With PBE, we obtain for monoclinic ordered Sn₀.₅Si₀.₅HfO₄ (No. 3) (remark: doubtful) a hole mass (harmonic mean over directions) of 2.045 m_e.
Calculations on an I substitutional on S (site 1 of 3) in trigonal ordered PtS₀.₇₅Se₁.₂₅ (No. 156) (substitution level 1/9) with rev-vdW-DF2 yield a substitution energy of 0.8 eV.
With HSEsol, we obtain for AgBiMo2O8 (I-4) a theoretical band gap of 3.4 eV.
With rev-vdW-DF2, we obtain for YGe2SbTe5 (P3m1) a lattice constant a of 4.276 Å and a lattice constant c of 17.22 Å.
Calculations on a (001) film of Sn (about 9 Å thick, with Si for the outermost Sn) with r2SCAN yield a density of states within about 0.2 eV of the Fermi level of 0.453 states/eV per atom.
Calculations on a neutral Pt-site vacancy in tetragonal Y-Pt-Ga compound YPtGa₃ (No. 119) (25 atoms per supercell, pure elements as reference) with LDA (remark: doubtful: it includes the strain energy of another functional's geometry) yield a formation energy of 2.0 eV.
Calculations on trigonal YMoSe₃ (yttrium molybdenum selenide) (No. 156) with LDA yield a net magnetic moment of 0.2 μB/atom.
With PBEsol, we obtain for the (010) surface of Li2PdO2 (Immm) (7.6 Å film) an electron affinity of 3.3 eV.